BaSr₂CaNi (P4/mmm, #123) | r2SCAN meta-GGA | states at the Fermi level 0.68 per eV per atom